Computed values

[r2SCAN-L] In2TeSe (R-3m): D(E) averaged from about 0.4 eV below to about 0.4 eV above E_F = 0.482 states/eV per atom
[optB88-vdW] YAlGe (I4/mmm), neutral vacancy on the yttrium sublattice, 30-atom cell: D(E) averaged from about 0.4 eV below to about 0.4 eV above E_F = 0.402 states/eV per atom
[optPBE-vdW] Hf2SnSe4Te2 (P3m1): D(E) averaged from about 0.4 eV below to about 0.4 eV above E_F = 0.217 states/eV per atom
[DFT (r2SCAN)] Cu3ZnAl2 (Imma), neutral aluminum-on-zinc antisite, 24-atom cell: D(E) averaged from about 0.4 eV below to about 0.4 eV above E_F = 0.190 states/eV per atom